Calculated properties

rev-vdW-DF2 run on reaction MoH2Cp2* → MoHCp2* + H* on Mo/Si-terminated tetragonal MoSi2(110) (remark: this method puts whole depositions too far uphill) finished: reaction energy (each species adsorbed separately) = 0.33 eV